Within r2SCAN, CaRhF6 [R-3, #148] is found to have a μ0M of 0.10 T.

Tb [P6_3/mmc, #194] was studied in r2SCAN, where its bulk resistivity times mean free path along the axis where the product is largest equals 51.8 ×10⁻¹⁶ Ω m².

Within r²SCAN+rVV10, Sr4AsCl5 [C2/m] is found to have a shortest Sr–Cl bond length of 2.88 angstrom and a shortest Sr–As bond length of 3.06 angstrom.

Within r2SCAN, Ca2Pt4Si3Sb [P-4m2, #115] is found to have an interband part of Im ε(ω) at a photon energy of 3 eV of 5.5 and an interband part of Im ε(ω) at a photon energy of 5 eV of 7.0.